Crystal	Symmetry	Theory	Mean atomic volume [Å³ per atom]
monoclinic GaCoZr<sub>2</sub>	P2<sub>1</sub>/m	r2SCAN meta-GGA	17.9